Calculated properties

TaNbRu<sub>3</sub>Co<sub>3</sub> (P-4m2); rSCAN (remark: doubtful: it includes the strain energy of another functional's geometry); E<sub>form</sub> -0.08 eV/atom
Hf<sub>3</sub>Ti<sub>3</sub>VN<sub>7</sub> (R3m); SOGGA11 (remark: doubtful: it includes the strain energy of another functional's geometry); E<sub>form</sub> -1.66 eV/atom
PtCu6 (R-3); r²SCAN; E<sub>form</sub> -0.08 eV/atom
NiCu3Al (R3m); OFR2 (remark: doubtful: it includes the strain energy of another functional's geometry); E<sub>form</sub> 0.00 eV/atom
AsP (C2/m), sheet, 1 layer; SevenNet-0 (machine-learned potential) (remark: doubtful: it includes the strain energy of another functional's geometry); E<sub>form</sub> 0.04 eV/atom
RhPt<sub>2</sub>CuNi<sub>4</sub> (I4/mmm); r²SCAN; E<sub>form</sub> -0.06 eV/atom
Ca3Nb2O8 (C2/m); GGA-PBEsol; E<sub>form</sub> -2.97 eV/atom
InGaSe<sub>2</sub> (Pmm2); r²SCAN (remark: doubtful: it includes the strain energy of another functional's geometry); E<sub>form</sub> -0.66 eV/atom
Cs<sub>2</sub>Cu<sub>2</sub>SSe (Amm2); r2SCAN+SOC (remark: doubtful: it includes the strain energy of another functional's geometry); E<sub>form</sub> -0.89 eV/atom
Zr<sub>4</sub>I<sub>4</sub>Br<sub>3</sub>Cl (P1); HSE06+D3(BJ); E<sub>form</sub> -1.52 eV/atom
beta-AgGaO<sub>2</sub>; r²SCAN; E<sub>form</sub> -1.33 eV/atom
Ru<sub>5</sub>PdGa<sub>6</sub> (Immm); r²SCAN; E<sub>form</sub> -0.41 eV/atom
ZrTi<sub>2</sub>SnSe<sub>8</sub> (P2/m); r2SCAN+D3(BJ); E<sub>form</sub> -1.10 eV/atom
PtSSe (Pm), freestanding sheet, 1-layer-thick film; rev-vdW-DF2 (remark: doubtful: it includes the strain energy of another functional's geometry); E<sub>form</sub> -0.32 eV/atom
monoclinic double perovskite Sr<sub>2</sub>InNbO<sub>6</sub>; GGA-PBEsol; E<sub>form</sub> -2.70 eV/atom
RuCo2NiRh2Al6 (Pmm2); BLYP (remark: doubtful: it includes the strain energy of another functional's geometry); E<sub>form</sub> -0.76 eV/atom
LuAlLa<sub>6</sub>O<sub>2</sub> (Pmma); MACE-MPA-0 (machine-learned potential); E<sub>form</sub> -1.29 eV/atom
PbFe2HfO6 (Pmn21); r2SCAN+rVV10 (remark: not the ground state); E<sub>form</sub> -2.13 eV/atom
Ga<sub>5</sub>Al<sub>3</sub>N<sub>7</sub>P (P3m1); GGA-PBEsol; E<sub>form</sub> -0.75 eV/atom
Cu2Al2TeSeS2 (#1); LDA (remark: doubtful: it includes the strain energy of another functional's geometry); E<sub>form</sub> -0.65 eV/atom
NaIrS2 (P-3m1); LDA; E<sub>form</sub> -0.84 eV/atom
MgRu2Al3 (P4/mmm); SG4 (remark: doubtful: it includes the strain energy of another functional's geometry); E<sub>form</sub> -0.48 eV/atom
Ca<sub>5</sub>Pd<sub>2</sub> (C2/c); r²SCAN; E<sub>form</sub> -0.49 eV/atom
YRhCd4 (F-43m); GGA-PBEsol; E<sub>form</sub> -0.18 eV/atom